Simulation summary

With r²SCAN, we obtain for orthorhombic Ba₂CuF₆ (Cmce) a phonon free energy at 50 K of 39 meV atom⁻¹, a phonon free energy at 100 K of 35 meV atom⁻¹, a phonon free energy at 200 K of 18 meV atom⁻¹, a phonon free energy at 298 K of -9 meV atom⁻¹, a phonon free energy at 600 K of -133 meV atom⁻¹ and a phonon free energy at 1000 K of -356 meV atom⁻¹.
With r²SCAN + spin-orbit coupling, we obtain for positive charge carriers (holes) in trigonal Ba₃S₂Te (P3̄m1) a thermoelectric power (TEP) at 600 K with doping of 1e+18 per cubic centimetre of 579 μV K⁻¹, a thermoelectric power (TEP) at 600 K with doping of 1e+19 per cubic centimetre of 382 μV K⁻¹, a thermoelectric power (TEP) at 600 K with doping of 1e+20 per cubic centimetre of 195 μV K⁻¹ and a thermoelectric power (TEP) at 600 K with doping of 1e+21 per cubic centimetre of 80 μV K⁻¹.